Calculated properties

According to PBE, monoclinic Hf₂ZrTi₃NiAl₂ (space group Pm) (remark: doubtful: it includes the strain energy of another functional's geometry) has an energy of mixing from Hf3Ti3NiAl2 and Zr3Ti3NiAl2 in the Amm2 structure of 3.611 meV/atom.